DFT (r2SCAN) run on Cs3Pa2O5F2 (space group I4/mmm, No. 139) finished: DOS at the Fermi level (SOC included) = 0.90 per eV per atom
hybrid DFT (HSE06) run on Mg2RuH6 (space group Fm-3m, No. 225) finished: calculated direct gap E_g^dir = 4.53 eV, calculated band gap with SOC = 4.47 eV